r2SCAN+rVV10 run on CsZnP (Cmce) finished: bulk modulus = 34 GPa
r²SCAN run on SrB6 (Pm-3m) finished: bulk modulus = 153 GPa
r²SCAN run on Pd4Be7Si (P-3m1) finished: bulk modulus = 175 GPa
r2SCAN+rVV10 run on Ba4As2Se (I-42d) finished: bulk modulus = 35 GPa
r2SCAN+rVV10 run on (ClF2)(AsF6) (C2/c) finished: bulk modulus = 14 GPa
r²SCAN run on ordered LiBeAs0.5P0.5 (P4/nmm) finished: bulk modulus = 61 GPa
r2SCAN+rVV10 run on Cu2SiTe3 (Pnma) finished: bulk modulus = 36 GPa
r²SCAN run on ThOs4Sb12 (Im-3) finished: bulk modulus = 114 GPa
r²SCAN run on AlOF (Cmcm) finished: bulk modulus = 122 GPa
r²SCAN run on Sc2Sb (P4/nmm) finished: bulk modulus = 77 GPa
r²SCAN run on LaScTe2 (R-3m) finished: bulk modulus = 62 GPa
r²SCAN run on ordered Hf0.25Ti0.75N (Pm-3m) finished: bulk modulus = 288 GPa